Simulation summary

VMoN2 in P-3m1, (10-10) surface, 4.8 Å film
functional: r2SCAN meta-GGA
average nearest-neighbor distance: 2.021 angstrom
distance between the top and bottom atomic planes of the slab: 3.692 angstrom
shortest interatomic distance: 1.968 angstrom

C15 LaRu2, neutral ruthenium-on-lanthanum antisite defect (RuLa), supercell of 24 atoms, under ruthenium-rich conditions
functional: PET-OMat-S (machine-learned potential)
E_form: 2.33 eV

ThCu2Si2 (100) surface in I4/mmm, tetragonal, 6.1 Å thick
functional: DFT-LDA
vacuum work function: 4.45 eV

ZrTi2N3 in P-3m1, (10-10) surface, 10.7 Å film
functional: DFT (PBEsol)
N(E) within ~0.2 eV of EF: 0.479 states/eV per atom

o-silicon monophosphide, two-dimensional crystal, 1L nanosheet
functional: PBEsol+D3
electron affinity χ: 4.01 eV

B2NP (11-20) surface in R3m, rhombohedral, 4.3 Å thick
functional: DFT-LDA
remark: doubtful: it includes the strain energy of another functional's geometry
surface energy: 1.30 J/m2

LaCo2Ge2 in I4/mmm, (100) surface, 8.0 Å film
functional: r²SCAN+rVV10+SOC
remark: doubtful: it includes the strain energy of another functional's geometry
surface energy: 1.68 J/m2

corundum-type gallium sesquioxide (0001) surface, 4.5 Å thick
functional: PET-MAD-S 1.6 (machine-learned potential)
surface energy: 1.27 J/m2

zinc-blende BP in F-43m, Zn substituting for B, 1 in 27
functional: MACE-MPA-0 (machine-learned potential)
substitution energy: 2.14 eV

alpha-quartz SiO2 in P3221, (0001) surface, 12.7 Å film
functional: PET-OMat-S (machine-learned potential)
surface energy: 2.23 J/m2
experimental value: SiO2 (quartz, P3121): mean surface energy = 0.78 J/m² (powder)

Ca3CdO4 (110) surface in P4/mmm, tetragonal, 11.9 Å thick
functional: DFT (PBE)
calculated Eg (direct): 2.283 eV

ordered Al0.5Ga0.5N in P3m1, trigonal, substitutional lead impurity at the gallium site (PbGa), 1 in every 9 substituted
functional: DFT-LDA
cell spin magnetic moment: 0.926 μB
highest spin magnetic moment among all atomic sites: 0.131 μB